{"compound": "a-InGaZnO₄", "system": "reaction In-O + H2 → In-H + H-O of one molecule with one In-O bond, at a typical 2.19 Å In–O bond (attacked In with CN = 6 to O, leaving O bound to 4 In, angles 108°, 112° and 139° to the bond), final state", "method": "r²SCAN+rVV10", "remark": "a learned potential made the glass; other bonds change too; reducing the cations instead may be far more favourable", "distance from the attacked In to the leaving O [Å]": 3.05, "distance from the attacked In to the molecule's attacking H [Å]": 1.75, "distance from the molecule's attacking H to the transferred H [Å]": 1.29, "distance from the leaving O to the transferred H [Å]": 1.00}